Simulation summary

crystal	symmetry	case	functional	remark	theoretical band-gap energy [eV]
BSi<sub>2</sub>As	No. 122	-	HSE06	-	0.65
antimony tribromide	No. 2	at 1 GPa	HSE06+D3(BJ)	-	3.25
MnIr	No. 65	-	LDA	not the ground state	0.00
TiHfMoC3	Imm2	-	HSE06	-	0.00
ZrHf<sub>2</sub>O<sub>6</sub>	No. 8	-	r2SCANh	-	5.39
CaLa<sub>2</sub>SnO<sub>6</sub>	No. 146	-	HSE06	-	5.56
LaInCu<sub>2</sub>O<sub>4</sub>	No. 10	-	PBEsol	-	1.24
MoCrN	No. 129	on the lattice of NbCrN	HSE12s	-	0.00
Ba<sub>2</sub>GeSe<sub>4</sub>	No. 40	-2.4% biaxial strain in the (001) plane, other dimensions held	HSE06	-	2.67
Sn2As2Te5	P-3m1	+2% biaxial strain in the (0001) plane	SCAN	doubtful: the gap is so narrow that the bands may be crossed or inverted	0.09
K2CaCdSb2	P-4m2	+1.2% uniaxial strain along [100]	DD-r2SCANH	-	1.63
Mo<sub>6</sub>B<sub>3</sub>C	No. 38	-	HSE06	-	0.00
HfNbMo2N4	P2/m	-	HSE06	-	0.00
CsAuZnSe<sub>2</sub>	No. 67	+3.38% shear strain between [001] and [100]	HSE06	-	2.72
CsLiZnF<sub>6</sub>	No. 149	+3% shear strain between [11-20] and [1-100]	HSE06	doubtful	0.47
Au<sub>2</sub>PtZn<sub>4</sub>	No. 166	-	r2SCAN+SOC	-	0.00